TASK run on P on Si's site near the interface of SiO2 on the polar faces of 4H-SiC, 2.3 Å into the amorphous SiO2 from interface 2, the C face, (000-1), of 4H-SiC against SiO2, at a site bonded to 1 C + 3 O (remark: one site in one model; its depth differs with its charge; the same calculation in HSE06 missed its lab check) finished: effective correlation energy U (negative for negative-U behavior), charge state 0 = -2.07 eV